PdSnSe4 (palladium tin selenide) (P2/m, monoclinic), freestanding sheet, 2-layer stack by r²SCAN+D3(BJ) -> mean distance to the nearest neighbour 2.553 Å, height between the outermost atoms 8.649 Å, mean spacing of the layers 5.639 Å
PtNiSb4 (platinum nickel antimonide) (P2/m, monoclinic), (110) face, 9.5 Å slab by r2SCAN -> mean distance to the nearest neighbour 2.510 Å, distance between the film's outermost nuclei 7.538 Å, shortest distance between two atoms 2.441 Å
IrCo3Ni intermetallic (R3m, rhombohedral), (11-20) face, 5.1 Å slab by PBEsol -> mean distance to the nearest neighbour 2.354 Å, distance between the film's outermost nuclei 3.748 Å, shortest distance between two atoms 2.325 Å
γ-InSe, freestanding sheet, 2-layer stack by HSE06+D3 -> mean distance to the nearest neighbour 2.640 Å, height between the outermost atoms 13.87 Å, mean spacing of the layers 8.573 Å
Hf2Si, (100) film, about 10 Å thick, with Ti for the outermost Hf by PBEsol -> mean distance to the nearest neighbour 2.649 Å, height between the outermost atoms 7.856 Å, distance from a replaced site to the nearest atom of the rest of the film 2.565 Å
CrGe2F6 (P-1), sheet, 2 layers by r²SCAN+rVV10 -> mean distance to the nearest neighbour 1.871 Å, height between the outermost atoms 10.68 Å, mean spacing of the layers 6.381 Å
RbSr2TaO5 (rubidium strontium tantalum oxide) (Immm, orthorhombic), (010) face, 12.5 Å slab by HSE06 -> mean distance to the nearest neighbour 2.174 Å, distance between the film's outermost nuclei 11.57 Å, shortest distance between two atoms 1.910 Å
ScPdNiGa (F-43m), (110) surface, 8.7 Å film by r2SCAN -> mean distance to the nearest neighbour 2.561 Å, distance between the film's outermost nuclei 6.761 Å, shortest distance between two atoms 2.485 Å